Calculated properties

| formula | symmetry | system | functional | remark | result |
|---|---|---|---|---|---|
| amorphous In-Ga-O with In:Ga = 1:2 | - | O atom (bonded to 2 In and 1 Ga; 3.89 Å from the defect) at an O vacancy with two H 3.5 and 4.1 Å away (charge 0; as two H on metals; the missing O was bonded to 1 In and 2 Ga; the metals nearest to the vacant site are Ga at 2.0 Å, In at 2.0 Å, Ga at 2.3 Å, In at 3.0 Å and In at 3.5 Å) | LAK on r2SCAN geometries | such values missed their lab check; a learned potential made the glass | ¹⁷O quadrupolar coupling constant C_Q 5.32 MHz |
| non-crystalline La2O3 | - | reaction La-O + H2 → La-H + H-O of one molecule with one La-O bond, at one representative 2.86 Å La–O bond, attacked La coordinated by 8 O, leaving O by 4 La at 92°, 93° and 159° to that bond | rev-vdW-DF2 on r2SCAN+rVV10 geometries | the same calculation in r2SCAN+rVV10 missed its lab check on reaction energies; a learned potential made the glass; other bonds change too; the search is unsure in glasses with a metal; the molecule falls apart with no barrier | reaction energy ΔE referenced to the isolated molecule and the bare glass, negative if favorable 0.56 eV |
| Hf0.5Zr0.5O2 in the monoclinic P21/c phase | - | Hf16Zr16O64 SQS supercell, one configuration, matched to the polar phase's (011) plane at -2% biaxial strain, own lowest-energy orientation | r2SCAN+rVV10 | not checked against measurements | ΔE relative to the polar Pca2_1 film -34.4 meV per formula unit |
| amorphous 1:4:1 indium-gallium-zinc oxide | - | O atom (bonded to 2 In and 1 Ga; to 2 In, 1 Ga and 1 Zn without the defect; 2.20 Å from the defect) at interstitial H (charge -1; as a hydroxyl; nearest metals Zn at 2.3 Å, Ga at 2.3 Å, In at 2.5 Å, Ga at 2.8 Å and Ga at 3.0 Å) | r2SCAN | such values missed their lab check; a learned potential made the glass; metals trap two of the electrons, and in HSE06 such forms are almost never as stable as charge +1 | ¹⁷O quadrupolar coupling constant C_Q 4.81 MHz; asymmetry parameter η of the electric field gradient tensor 0.10 |
| reaction AlH2(hfac)* → AlH(hfac)* + H* on Al/Cu-terminated θ-CuAl2(101) | - | hfac: hexafluoroacetylacetonate | harmonic transition-state theory on r2SCAN+rVV10//rev-vdW-DF2 | the same calculation in rev-vdW-DF2 missed its lab check on barriers; the barrier may be too low, as DFT didn't follow the whole path | log10(k1/s⁻¹), forward step, T = 200 °C 9.9; log10(k1/s⁻¹), forward step, T = 300 °C 10.5; log10(k1/s⁻¹), forward step, T = 400 °C 10.9; log₁₀(k_−1/s⁻¹), reverse step, per site with θ = 1 for each reacting adsorbate, T = 300 °C 7.0; log10 of the fraction of gas-phase collisions with the surface that lead to reaction at 300 °C 0.0 |
| monoclinic zirconium dioxide | P2_1/c | Y_Zr center, total spin moment of 1 μB in the 0 charge state and 0 μB in the -1 charge state | DD-r2SCAN | the same atoms are lower as another defect; such values missed their lab check | classical (Franck-Condon) emission energy for radiative electron capture at charge 0 3.72 eV |
| F interstitial at the (10-12) twin boundary in WC-type TaN | - | 0.69 nm² per solute atom | r2SCAN | not checked against measurements | minimum segregation energy over all sites, referenced to an interstitial site in bulk TaN (negative = attractive) -3.39 eV |
| gas-phase reaction Ag(hfac)(CNMe) → Ag(hfac) + CNMe | - | CNMe: methyl isocyanide, hfac: hexafluoroacetylacetonato | a collision-limit estimate on ωB97M(2)//PBE0-D3(BJ) | not checked against measurements | maximum possible log10 k∞ at 200 °C, k∞ in s⁻¹ 1.0 |
| Al3Zr (zirconium trialuminide) | I4/mmm | (C_i + v_Al) complex, 4c-site Al vacancy, ZrAl3-type (D0_23) lattice | r2SCAN | - | relaxation volume in a 200-site supercell 4.8 Å³; d_min(defect–Al) 1.97 angstrom; distance from the C defect atom to the center of the vacant site 2.00 angstrom; QTAIM charge of the C defect atom -2.83 e |
| the aqueous cleavage of the Si-O bond of Si(CH3)2(OH)-OSiH3 (a cluster model of a low-k organosilicate) by HF with HCl | - | 3 further explicit waters, etchant at 1 mol/L, its parts already together, associative path | LC-ωPBE-D3(BJ)/SMD//B3LYP-D4 | this method missed its lab check; in ωB97M-V/SMD it lies below a neighboring minimum, so is no barrier from that side | Gibbs free energy change from the isolated reactants to the third transition state (coupled Si-O cleavage and H transfer) at 25 °C 58.0 kJ mol⁻¹ |
| amorphous Ga-Zn-O with Ga:Zn = 5:1 | - | Ga atom (bonded to 4 O at 1.81 to 1.86 Å) (the higher in coupling of 2 such), non-defective cell, melt-quench realization 6 | r2SCAN with semicore states | such values missed their lab check; a learned potential made the glass; the sign means little, as η is near 1 | quadrupole interaction constant C_Q of the ⁷¹Ga nucleus 16.1 MHz |
| the gas-phase dissociative electron attachment e⁻ + LaCl3(thf) → LaCl2(thf)⁻ (as loosely held pieces) + Cl | - | thf: tetrahydrofuran | B2GP-PLYP-D3(BJ)//ωB97X-D3(BJ) | not checked against measurements | thermodynamic threshold energy at 0 K 5.22 eV |
| vacant O site in amorphous In–Ga–Zn oxide (In:Ga:Zn = 10:1:1) | - | - | DD-PBE0 + transition-state theory with r2SCAN prefactors | a learned potential made the glass; not checked against measurements | standard deviation over samples of the activation energy of the defect's diffusivity at charge +2, 100 to 400 °C 0.25 eV |
| low-density amorphous InGaZnO4 (5.24 g/cm³) | - | Ga atom (bonded to 4 O; 3.54 Å from the defect) at an O vacancy holding one H (charge -1; as H on metal; the missing O was bonded to 2 In and 1 Zn; nearest metals In at 1.5 Å, In at 1.8 Å, Zn at 2.1 Å, Ga at 3.3 Å and Zn at 3.5 Å) | r2SCAN | not checked against measurements; a learned potential made the glass; it may ionize in a larger cell; metals trap two of the electrons, and in HSE06 such forms are almost never as stable as charge +1; without the cell's charged background, about 0.2 eV higher per unit of positive charge; with the core hole its sign may differ | ΔEB(Ga 1s, initial state) with respect to the pristine-film Ga average -0.04 eV; change in the atom's initial-state Ga 1s binding energy on introducing the defect -0.05 eV |
| pristine Cu2O (111) facet | - | surface Cu atom (bonded to O; 1.1 Å below the adsorbate-free surface's top heavy atom; one of 4 alike) beside reacted 1,3-dimethylimidazol-2-ylidene (turned into C5H8N2O (with O from the slab, with no bond to the surface)), adsorbate coverage of 0.81 per nm² | PBEsol ΔSCF on r2SCAN+rVV10 geometries | its lab check passed, but had no case like this; another termination may be more stable; the surface is metastable, as it has a lower form; includes a rearrangement of the slab; its calibration, in a metal, may not carry over; other products may be lower; less sure for a transition metal in a compound | EB(Cu 2p3/2) (adsorbate-free surface E_vac = 0, calibrated to one experimental line) 937.56 eV |
| amorphous Ga-Zn-O with Ga:Zn = 1:1 | - | Ga atom (bonded to 4 O at 1.80 to 1.94 Å), non-defective cell, melt-quench realization 6 | r2SCAN with semicore states | such values missed their lab check; a learned potential made the glass | quadrupole interaction constant C_Q of the ⁷¹Ga nucleus 29.3 MHz |
| zircon-type ZrSiO4 | - | (N_O + P_Si) complex, charge -2, Cs symmetry, local vibrational mode: the 2nd highest of 3, in a phonon gap | HSE06 at r2SCAN's lattice | its lab check passed, but had no case like this | harmonic frequency ω 795 cm-1 |
| zinc-blende GaP | F-43m | Te on P's site next to interstitial H, charge +1, spin 1/2, about Cs symmetry, nucleus: P with 4 Ga at 2.36 to 2.37 Å, 2.36 Å from the atom with the most spin, mean of 2 alike | DD-PBE0 on HSE06 geometries | this charge is never the stable one; the isotropic part lacks core polarization | isotropic ³¹P hyperfine coupling constant 62.1 MHz; ³¹P anisotropic hyperfine coupling constant b (A∥ = a + 2b) 11.3 MHz |
| aqueous Ta–O cleavage reaction between NH2OH (reacting at its O site) and TaO(OH)2-OTaO(OH)2 (a molecular model of Ta2O5) | - | explicit solvation by 3 further H2O, 1 mol dm⁻³ etchant, mechanism in which the metal first coordinates the new ligand | ωB97M-V/SMD//B3LYP-D4 | this method missed its lab check; the change with temperature is unreliable; the metal has fewer neighbors than in many solids, so may react far more easily than its film; the metal may hold too few waters; ωB97M-V's barriers on metals are below measured ones; forms with a further bridge, which can be much lower, were left out | Gibbs free energy of activation ΔG‡ at 80 °C for the greatest climb from the reactants or any previously reached minimum 64.0 kJ mol⁻¹; log10 of the pseudo-first-order Eyring rate constant per bond in s⁻¹ at 80 °C and 1 mol/L etchant 3.4 |
| bare Rh(111) | - | ordered monolayer of the amine C8H19N (R-NH2 → RNH2*, R = octyl), 4.02 molecules per nm², 1 per cell | BEEF-vdW on rev-vdW-DF2 geometries | this kind of calculation missed its lab check; such changes were mostly too negative | change in work function after coating (Δφ) -2.80 eV |
| amorphous In-Ga-Zn oxide (In:Ga:Zn = 2:3:1) | - | O atom (neighbours Ga at 1.80 Å (which has 4 O), Ga at 1.89 Å (4 O), Zn at 2.14 Å (5 O)), defect-free, quenched sample 7 | HSE06 ΔSCF on r2SCAN geometries | not checked against measurements; a learned potential made the glass | ΔBE(O 1s) relative to the O mean in the defect-free film -0.47 eV |
| Hf-site In near the a-HfO2/a-InGa3Zn2O8 interface | - | z = 2.2 Å into a-HfO2 (z = 0 at interface 2), bonding neighbors: 6 O | HISS | one site in one model; shallow levels aren't counted | most stable defect charge state with the Fermi energy at the amorphous InGa3Zn2O8 valence-band edge 1 e; q(EF = E_CBM), a-InGa3Zn2O8 -1 e |
| dangling bond on a Ge atom bonded to three O, with H added, near the interface of GeO2 on Ge(110) | - | in the amorphous GeO2, 2.0 Å away from interface 2 | r2SCAN | one site in one model; shallow levels aren't counted; a lower structure may be missing | stable charge q for EV ≤ EF ≤ EC of Ge 0.00 e |
| amorphous In-Zn-O with In:Zn = 1:2 | - | In atom (bonded to 6 O; 2.79 Å from the defect) at interstitial H (charge +1; as a hydroxyl; nearest metals Zn at 2.2 Å, Zn at 2.5 Å, In at 2.6 Å, In at 2.6 Å and In at 2.8 Å) | LAK on r2SCAN geometries | such values missed their lab check, which had only other elements; a learned potential made the glass; the sign means little, as η is near 1 | C_Q (e²qQ/h) of ¹¹⁵In 161 MHz |
| NH3-assisted hydrolysis of the Si–N bond in the silicon nitride cluster model Si(NH2)2F-N(SiH3)2 in aqueous solution | - | 3 added explicit waters, c(etchant) = 1 mol/L, along the associative path | ωB97M-V/SMD//B3LYP-D4 | this method missed its lab check | relative Gibbs energy of the pre-reactive complex (25 °C, separated reactants as zero) 30.2 kJ mol⁻¹; free energy of the Si–O bond-forming transition state TS1 relative to the isolated reactants at 25 °C 46.6 kJ mol⁻¹; ΔG of the first intermediate (adduct) vs. separated reactants at 25 °C 39.0 kJ mol⁻¹; relative Gibbs energy of the adduct INT2 (25 °C, separated reactants as zero) 26.9 kJ mol⁻¹; Gibbs energy of the third reaction intermediate (adduct) minus the summed Gibbs energies of the individual reactants at 25 °C -9.3 kJ mol⁻¹; free energy of the adduct INT4 relative to the isolated reactants at 25 °C 38.4 kJ mol⁻¹ |
| conversion of surface-bound cyclo[CH(SiCl2)CHCHCHCH] to surface-bound cyclo[CH(SiCl)CHCHCHCH] and one chlorine adatom on the scandium/silicon-terminated (010) face of ScSi (cell edges c < a < b) | - | - | harmonic transition-state theory on rev-vdW-DF2 | this method missed its lab check on barriers; the saddle is mainly another motion than the bond's breaking; further bonds break past the saddle | log₁₀(k_−1/s⁻¹), reverse step, per site with θ = 1 for each reacting adsorbate, T = 300 °C 5.6 |
| RuAl | Pm-3m | randomly placed W atoms on Al sites, 6.1 per 100 lattice sites, or 12% of the Al sites, atoms at rest, averaged over directions | PBEsol + Kubo-Greenwood | - | residual (zero-temperature) resistivity 32.6 μΩ-cm; concentration-normalised residual resistivity of the defects 5.3 μΩ cm per % of sites |
| gaseous CoCl2(py) | - | name: dichloro(pyridine)cobalt | binary-encounter-Bethe (BEB) theory on G0W0 levels//ωB97X-D3(BJ) | not checked against measurements | ⟨σ_ion v⟩ for Maxwellian electrons at kT_e = 2 eV 5e-16 m³/s; ⟨σ_ion v⟩ for Maxwellian electrons at kT_e = 3 eV 4.3e-15 m³/s; ⟨σ_ion v⟩ for Maxwellian electrons at kT_e = 5 eV 2.8e-14 m³/s; ⟨σ_ion v⟩ for Maxwellian electrons at kT_e = 10 eV 1.5e-13 m³/s |
| transition state of the gas-phase ligand exchange Cu(acac)2 + Al(CH3)3 → Cu(acac)(CH3) + Al(acac)(CH3)2 | - | doublet path; acac: acetylacetonate | ωB97X-D3(BJ) | - | Cu-O distance (breaking bond) 2.00 angstrom; Mayer bond order of the scissile copper–oxygen bond 0.76; Al-C distance (breaking bond) 2.37 angstrom; Mayer bond order of the scissile aluminum–carbon bond 0.40; length of the developing copper–carbon bond 2.05 angstrom; Cu–C Mayer bond order (forming bond) 0.80 |
| hydroxylated α-Al2O3(0001) termination with 15.3 μ-OH/nm² | - | C atom (in C8H17Cu2N2; bonded to 3 H and C; C-C 1.53 Å; one of 4 alike) of the adsorbed product of the step O-H* + [Cu(iPr-amd)]2 → O-Cu2(iPr-amd)* + HiPr-amd (iPr-amd = N,N'-diisopropylacetamidinato), adsorbate coverage of 0.73 per nm² | HSE06 ΔSCF on r2SCAN+rVV10 geometries | not checked against measurements; the product may have lower forms | core-level C 1s binding-energy shift (relative to C bonded to 3 H and C in gaseous [Cu(iPr-amd)]2, C-C 1.53 Å) -0.56 eV |
| Re (rhenium) | P6_3/mmc | sodium diffusion via vacancies, Re-site substitutional–vacancy pair, vacancy also on the Re site | PBEsol on r2SCAN geometries | not checked against measurements | activation energy for migration within the (001) plane 1.68 eV; upper bound on the barrier to 3D long-range migration, Em 1.89 eV; energy of the highest solute–vacancy exchange transition state above the lowest-energy solute–vacancy pair 0.34 eV; solute–vacancy binding energy (positive = attractive) 0.49 eV |
| the reaction CH3CH2OH* → CH3CH2O* + H* on Ir(111) precovered with 1.9 hfac per nm² | - | 1.61 nm² cell, hfac: hexafluoroacetylacetonate | r2SCAN+rVV10//rev-vdW-DF2 | the same calculation in rev-vdW-DF2 missed its lab check on clean surfaces' barriers | activation barrier relative to the adsorbed reactant 1.20 eV; activation barrier for the back reaction starting from separately adsorbed products 0.63 eV |